Simulation summary

Si(111), with one H on each top Si atom, band of the rock of CH3 bonded to C (mixed with the C-C stretch of CH3 bonded to C; rock of CH3 bonded to N; the lower in wavenumber of 2 such; 3 modes per cell) at the reacting site after the step Si-H* + Hf(NEtMe)4 → Si-Hf(NEtMe)3* + HNEtMe, 1.2 nm² cell
functional: rev-vdW-DF2
remark: the product may have lower forms
harmonic band position averaged over modes with intensities as weights: 869 1/cm